Simulation summary

monoclinic Zn4Sb3PI4 in Cm, monoclinic | r2SCAN+D3(BJ) (remark: doubtful: it includes the strain energy of another functional's geometry) | excess enthalpy over a mechanical mixture of Cmcm ZnSbI and Cmcm ZnPI 0.871 meV per atom
monoclinic Zn2SbPI2 in Pm, monoclinic | r2SCAN+D3(BJ) (remark: doubtful: it includes the strain energy of another functional's geometry) | excess enthalpy over a mechanical mixture of Cmcm ZnSbI and Cmcm ZnPI 9.585 meV per atom
monoclinic Zn4SbP3I4 in Cm, monoclinic | DFT (LDA) | excess enthalpy over a mechanical mixture of Cmcm ZnSbI and Cmcm ZnPI 0.241 meV per atom